DFT results

- tetragonal ScPd2Cu (P4/mmm, no. 123): LDA (VWN) calculated bandgap 0.00 eV
- Sb4Se4TeS (P2/m): HSE06+D3(BJ) calculated bandgap 0.17 eV
- monoclinic TaNb2S6H3 (Cm, no. 8): PBEsol+DMFT calculated bandgap 1.72 eV
- monoclinic SrCaPb2TeSe2S (Pm, no. 6): GW (G₀W₀@r2SCAN) calculated bandgap 2.35 eV